DFT-PBE predicts that Cu3Au-type Ni3Mn(111) (8.2-Å-thick slab) has a magnetic moment of 1.3 Bohr magnetons per atom.

revPBE gives orthorhombic sodium nickel chloride Na2NiCl4 [Pbam] a magnetic moment of 0.3 Bohr magnetons per atom.

DFT (LDA) predicts that monoclinic CrAgSeTe [Cm] has a magnetic moment of 0.8 Bohr magnetons per atom.

DFT-PBEsol gives the (11-20) surface of CsNdTe2 [R-3m] (4.6 Å film) (remark: not the ground state) a magnetic moment of 0.8 Bohr magnetons per atom.